First-principles data

| compound | space group | system | theory | softest optical mode frequency at q = 0 (negative if unstable) [cm^-1] |
|---|---|---|---|---|
| HfNBr | - | sheet | PBE | 47.50 |
| cubic perovskite CaMoO3 | Pm-3m | at 6 GPa | PET-OMAD-S (machine-learned potential) | -65.86 |